| crystal | symmetry | system | functional | remark | result | expt. |
|---|---|---|---|---|---|---|
| BiPb₂ScO₆ | Fm3̄m | - | PBEsol | - | conduction-band effective mass 0.41 m_0 | - |
| CuNiCo | P3m1 | - | PBEsol | - | unit-cell edge length a 2.468 Å; c-axis length 6.114 Å; ρ_calc 9.325 g cm⁻³; average nearest-neighbour interatomic distance 2.440 Å | - |
| Bi₂Sb₂S₃Te₃ | Cm | - | PET-OMat-S+D3(BJ) (machine-learned potential) | - | heat of formation -0.3 eV/atom | - |
| H2O | P42nm | +3.6% uniaxial strain along [001], other dimensions held | GW (G0W0 from PBE) | - | calculated energy band gap 8.9 eV | unstrained H2O (ice, P63/mmc): optical gap 7.4 eV (ultraviolet absorption edge) |
| Mg₃PSb | P3m1 | under an applied pressure of 4 GPa | PBEsol | doubtful | mean clamped-ion dielectric constant 11.86; long-wavelength refractive index n∞ averaged over polarisation directions 3.444 | - |
| ordered Hf₀.₂₅Ti₀.₇₅O₂ | Cm | - | PBEsol | - | unit-cell edge length a 10.52 Å; cell parameter along the b axis 3.834 Å; c-axis length 7.633 Å; ρ_calc 5.199 g cm⁻³; average nearest-neighbour interatomic distance 1.928 Å; conventional unit cell angle β 111.0 ° | - |
| Al₃Mo | I4/mmm | - | PBEsol | - | elastic constant C44 96.03 GPa | - |
| Ga₂YN₃ | P3̄m1 | - | r2SCAN+rVV10 | - | elastic constant C33 425.7 GPa; elastic constant C44 92.02 GPa; Poisson's ratio νH in the Hill approximation 0.305; longitudinal sound speed in the polycrystalline material 6.931 km s⁻¹; polycrystalline shear wave velocity 3.670 km s⁻¹; Debye temperature derived from elastic moduli 548.5 K | - |
| SnSe₂ | - | two-dimensional crystal, +2.4% in-plane uniaxial strain perpendicular to the shortest lattice vector, other dimensions fixed | PET-OMat-S (machine-learned potential) | - | frequency of the lowest Γ-point optical mode (negative values denote imaginary frequencies) 102.1 1/cm | - |
| NiPd | R-3m | at 3 GPa | PBEsol | - | net magnetization 0.5 Bohr magnetons per atom | - |
| MgGe₂SiO₅ | P3m1 | - | SevenNet-l3i5 (machine-learned potential) | doubtful: it includes the strain energy of another functional's geometry | heat of formation -1.5 eV/atom | - |
| BaSrHfGeO6 | F-43m | - | PBEsol | - | Poisson's ratio νH in the Hill approximation 0.249; longitudinal sound speed in the polycrystalline material 6.546 km s⁻¹; polycrystalline shear wave velocity 3.783 km s⁻¹; Debye temperature derived from elastic moduli 537.6 K | - |
| α-quartz SiO2 | P3221 | - | LDA | - | structural energy difference relative to the C2221 form -34.63 meV per atom | - |
| tetragonal CoLa₂O₄ | I4/mmm | ferromagnetic order | PBEsol | - | net magnetization 0.2 Bohr magnetons per atom | - |
| simple cubic As | - | - | LDA | - | electronic DOS in a window of about ±0.2 eV centered on the Fermi energy 0.423 states/eV per atom; average Fermi velocity 16.00 10⁵ m/s; G_Hill 40.91 GPa; polycrystalline Young's modulus (Hill) 106.3 GPa; Poisson's ratio νH in the Hill approximation 0.299; longitudinal sound speed in the polycrystalline material 4.763 km s⁻¹ | As (R-3m): Young's modulus 75.8 GPa |
| GaInPSb | Pmm2 | (001) biaxial strain, ε∥ = -2.4%, ε⊥ = 0 | PET-OMAD-S+D3(BJ) (machine-learned potential) | - | frequency of the lowest Γ-point optical mode (negative values denote imaginary frequencies) 37.55 1/cm | - |
| SrCsBr₃ | Pm3̄m | in the CsCaBr₃ lattice | PBEsol | - | average nearest-neighbour interatomic distance 3.056 Å; mean Sr-site bond distance (CN = 6) 2.823 Å | - |
| wurtzite InAs | P63mc | +1.5% shear strain between [1-100] and [11-20] | GFN1-xTB (tight binding) | - | energy difference ΔE with respect to the unstrained lattice 0.287 meV per atom; shear component of the stress tensor 0.216 GPa | - |
| NbP | P6̄m2 | - | PBEsol | - | ρ_calc 6.608 g cm⁻³; average nearest-neighbour interatomic distance 2.523 Å; unit-cell edge length a 3.291 Å; c-axis length 3.319 Å; mean Nb-site bond distance (CN = 6) 2.523 Å | NbP (tetragonal, I41md): density 6.5 g/cm³ (298 K) |
| antifluorite SnMg₂ | Fm3̄m | in the Mg₂Pb lattice | vdW-DF2 | - | frequency of the lowest Γ-point optical mode (negative values denote imaginary frequencies) 132.7 1/cm | - |
| Al₂Ga₂NP₃ | Pm | - | PBE | doubtful | Debye temperature derived from elastic moduli 465.2 K | - |
| BiSbSe₂I₂ | Pmn2₁ | (010)-plane biaxial strain: -2.25% | PBE+D3(BJ) | - | maximum first-shell bond length around antimony 2.767 Å; lattice strain perpendicular to the (010) planes 1.610 % | - |
| hexagonal GaInO₃ | - | (0001)-plane biaxial strain: +2% | PBEsol | - | calculated energy band gap 1.3 eV | unstrained GaInO3 (β-Ga2O3 type, C2/m): band gap 3.3 eV (approximate) |
| CaPbTi2O6 | Imm2 | - | rSCAN | - | directionally averaged hole effective mass (harmonic mean) 1.371 m_0 | - |
| Ti₂ZrHfO₈ | C222 | (100)-plane biaxial strain: +2% | HSE06 | - | calculated energy band gap 3.8 eV | - |
| TaAlSr₂O₆ | P4/mmm | under an applied pressure of 6 GPa | PBEsol | - | mean atomic volume 12 Å3/atom | - |
| SnAuNi₂ | P4/mmm | - | PET-OMat-S (machine-learned potential) | without LO-TO splitting | highest-frequency Γ mode without LO–TO splitting 207 1/cm | - |
| K₂Sb₂ZrS₆ | P3̄ | - | PBEsol | - | heat of formation -1.0 eV/atom | - |
| CuZr | P4/nmm | - | PET-OMat-S (machine-learned potential) | - | mean atomic volume 17 Å3/atom | - |
| Fe | Fm3̄m | - | PBEsol | doubtful | B0 320 GPa | Fe (bcc, Im-3m): bulk modulus 172 GPa |
| Al₂Ga₆P₇As | P3m1 | - | PET-OMat-S (machine-learned potential) | - | heat of formation -0.4 eV/atom | - |
| HfSSe | - | sheet | HSE03 | doubtful: the result may owe much to the strain of another method's geometry | calculated energy band gap 1.2 eV | - |